Mn2CoGaN (C2/m) was studied in DFT (r2SCAN), where its states at the Fermi level per eV per atom of its element (Mn 3d) equals 0.31, its states at the Fermi level per eV per atom of its element (Co 3d) equals 0.60, its states at the Fermi level per eV per atom of its element (Ga 4s) equals 0.019, its states at the Fermi level per eV per atom of its element (Ga 4p) equals 0.16 and its states at the Fermi level per eV per atom of its element (N 2p) equals 0.091.
IrAu2Sn4 (C2/m) was studied in DFT (r2SCAN), where its plasma frequency equals 4.99 eV, its rms Fermi velocity equals 7.67 ×10⁵ m/s, its resistivity times mean free path equals 16.0 ×10⁻¹⁶ Ω m², its lowest plasma frequency equals 3.86 eV, its highest plasma frequency equals 6.24 eV and its resistivity times mean free path along best axis equals 11.0 ×10⁻¹⁶ Ω m².
Within DFT (r2SCAN), La6TaO12 (R-3) is found to have an electrons per atom (filled shells, La 5d) of 1.1, a band centre from the Fermi level (filled shells, La 5d) of -1.94 eV, an electrons per atom (filled shells, La 4f) of 0.2, a band centre from the Fermi level (filled shells, La 4f) of -0.99 eV, an electrons per atom (filled shells, Ta 5d) of 2.3 and a band centre from the Fermi level (filled shells, Ta 5d) of -3.03 eV.
Rb3Hg2NiF9 (#164) was studied in r2SCAN+U, where its formation energy equals -2.34 eV per atom.
Hf2AuAl3 (Fmmm) was studied in DFT (r2SCAN), where its unscreened plasma energy of free electrons equals 2.67 eV, its least unscreened plasma energy over polarisations equals 2.19 eV, its lowest plasmon equals 15.34 eV, its sunlight absorbed by an opaque piece equals 45 %, its daylight through a 10 nm film equals 22 % and its width of hyperbolic range equals 0.00 eV.
Within r2SCAN+U, Cs2Cu3CoF12 (P1) is found to have a mean Bader charge (Cs) of 0.95 e, a mean Bader charge (Cu) of 1.58 e, a mean Bader charge (Co) of 2.00 e and a mean Bader charge (F) of -0.72 e.
Within DFT (r2SCAN), Sc2(TeO3)3 (#62) is found to have an electrons per atom (filled shells, Sc 3d) of 1.1, a band centre from the valence band top (filled shells, Sc 3d) of -3.33 eV, an electrons per atom (filled shells, Te 5s) of 1.4, a band centre from the valence band top (filled shells, Te 5s) of -8.06 eV, an electrons per atom (filled shells, Te 5p) of 1.8 and a band centre from the valence band top (filled shells, Te 5p) of -4.48 eV.
Within DFT (r2SCAN), Cs2NaInH6 (#225) is found to have an electrons per atom (filled shells, H 1s) of 1.4 and a band centre from the valence band top (filled shells, H 1s) of -1.80 eV.